Q: What does LAK on r2SCAN geometries give for an O atom (bonded to 2 In, 1 Ga and 1 Zn; 3.44 Å from the defect) at interstitial H (charge -1; as H on metal; nearest metals Zn at 1.8 Å, In at 1.9 Å, In at 2.8 Å, Ga at 2.8 Å and In at 3.1 Å) in a-InGaZnO4 (low density, 5.24 g/cc) (remark: such values missed their lab check; a learned potential made the glass; usually not the lowest form at this charge; the sign means little, as η is near 1)?
A: The NQCC C_Q for ¹⁷O is -1.93 MHz.